wurtzite ZnO with Mg on 33.3% of the cation sites, (0001) film at -1% biaxial strain, one quasi-random Zn32Mg16O48 cell by LDA (remark: not checked against measurements) → longitudinal sound speed along c at open circuit 7.13 km/s
glassy In2O3, O atom (neighbours In at 2.10 Å (which has 5 O), In at 2.21 Å (6 O), In at 2.21 Å (6 O); 2.48 Å from the defect) at an O vacancy (charge +2; the missing O was bonded to 3 In; nearest metals In at 2.5 Å, In at 2.7 Å, In at 2.8 Å, In at 2.9 Å and In at 3.6 Å), 1 eV broadening applied, energy calibrant: measured ZnO peak by LAK with a full core hole on r²SCAN geometries (remark: not checked against measurements; a learned potential made the glass) → peak cross-section of the O K-edge absorption (1st of 3 peaks) 0.90 Mb, peak cross-section of the O K-edge absorption (2nd of 3 peaks) 0.73 Mb, peak cross-section of the O K-edge absorption (3rd of 3 peaks) 0.42 Mb
a free-standing (011) film of 8 cation layers cut from monoclinic (P21/c) HfO2, with 5 H2O taken up on each face per 37 Å² cell by r²SCAN+rVV10 (remark: not checked against measurements) → energy relative to the bulk monoclinic (P21/c) phase and free H2O at 0 K -237.1 meV per cation
Si(CH3)3(N(C(CH3)(NCH3))(CH3)) on Ru(0001) by rev-vdW-DF2 → shortest bond from adsorbate N to surface Ru 2.09 Å, shortest bond from adsorbate C to surface Ru 2.13 Å, longest C-N bond length within the adsorbate 1.55 Å, C-C bond length within the adsorbate 1.53 Å, N-Si bond length within the adsorbate 1.84 Å, longest Si-C bond length within the adsorbate 1.89 Å
gas-phase reaction MoF6 + SiH(NH2)3 → MoHF5 + SiF(NH2)3, second reactant: a molecular model of a hydride on nitride; surface modeled: silicon nitride by ωB97X-D3(BJ) → Mo-H distance (new bond in the first product) 1.65 Å, Mo-H Mayer bond order (new bond in the first product) 0.92, Hirshfeld charge on the Mo in the first product 1.06 e, Si-F distance (new bond in the second product) 1.61 Å, Si-F Mayer bond order (new bond in the second product) 1.09, Hirshfeld charge on the Si in the second product 0.50 e
wurtzite ZnO in P63mc, C on O's site, charge -1, spin 1/2, about C1 symmetry, nucleus: Zn with 1 C at 1.96 Å and 3 O at 1.98 to 2.03 Å, 1.96 Å from the atom with the most spin by r²SCAN on HSE06 geometries (remark: the isotropic part lacks core polarization) → isotropic ⁶⁷Zn hyperfine coupling a 71.0 MHz, axial ⁶⁷Zn hyperfine coupling b (A∥ = a + 2b) 8.00 MHz
I⁺ fragment ion production via e⁻ + CrI2 → CrI + I⁺ + 2e⁻ in the gas phase by B2GP-PLYP-D3(BJ)//ωB97X-D3(BJ) (remark: not checked against measurements; includes a large, rough spin-orbit shift) → thermochemical threshold energy at 0 K 12.64 eV
4H-SiC in P63mc, vacancy–phosphorus defect pair (V_C–P_Si), 4H polytype, charge -1, on the C site with 4 Si at 1.89 Å and the Si site with 4 C at 1.89 to 1.90 Å, atom: P with 3 C at 1.86 to 1.88 Å, part of the defect by PBEsol ΔSCF on r²SCAN geometries (remark: such values missed their lab check, which had only other elements) → core-level P 2p binding-energy shift (relative to P on Si's site at charge +1) -2.36 eV
reaction Mo(CH3C(CH2)(CH3)N)((CH3)3CN)(N(CH3)2)2* → Mo((CH3)3CN)(N(CH3)2)2* + CH3C(CH2)(CH3)N* on Mo(110) by optB88-vdW//rev-vdW-DF2 (remark: the same calculation in rev-vdW-DF2 missed its lab check; only an estimate, as no saddle converged) → activation barrier from the adsorbed reactant 0.86 eV
Ru(0001)/a-TiO/Ru(0001) sandwich with a roughly 7 Å melt-quenched TiO layer between hcp Ru electrodes, ground state among 3 small samples only, first-named layer at the bottom, close-packed rows parallel across the stack by PBEsol + Landauer transport (remark: the same calculation in r2SCAN missed its lab check on sharp joins of pure metals; a learned potential made the glass) → specific resistance 7.47 fΩ m², mean electron reflection probability 92.6 %, Landauer conductance per area 0.1240 ×10¹⁵ S/m²
Ga adatom defect in free-standing monolayer GaTe by r²SCAN+rVV10 (remark: such values missed their lab check) → transition level above valence band (+1/0) 1.35 eV, transition level below conduction band (+1/0) 0.50 eV, transition level relative to the vacuum level (+1/0) -4.19 eV
amorphous In-Ga-Zn oxide (In:Ga:Zn = 1:3:6), Zn atom (neighbours O at 1.94, 1.94, 2.02 and 2.27 Å; nearest metal Ga at 3.01 Å; 4.87 Å from the defect) at an O vacancy (charge +1; the missing O was bonded to 1 Ga and 2 Zn; nearest metals Zn at 1.6 Å, Ga at 1.8 Å, Zn at 2.4 Å, Zn at 2.6 Å and Ga at 2.8 Å) by HSE06 on r²SCAN geometries (remark: a learned potential made the glass; this form is never the stable one in HSE06) → net s spin on the atom (in its PAW sphere) 0.002 electrons, net p spin on the atom (in its PAW sphere) 0.002 electrons, net d spin on the atom (in its PAW sphere) 0.002 electrons